First-principles data

- Al1 As2 B3 N1 P1 (space group #38): vdW-DF3-opt2 (remark: doubtful: it includes the strain energy of another functional's geometry) energy relative to the composition-weighted average of B$_3$AlNP$_3$ and B$_3$AlNAs$_3$ in their Amm2 forms 34.94 meV per atom